First-principles data

Formula  Space group  System  Theory  Optical reflectivity at a wavelength of 250 nm [%]  LSPR quality factor −ε′/ε″ (λ = 250 nm)  Perceptual lightness L*  CIELAB red–green component  b*  C*ab
Na2MgPb  P63/mmc  wavelength: 250, thickness: 10  DFT (PBEsol)  68  1.70  80  7  -1  7